- Ti9SiO20 in Cmmm: r²SCANh density ρ 4.29 g/cc, energy relative to the most stable decomposition products 49 meV atom⁻¹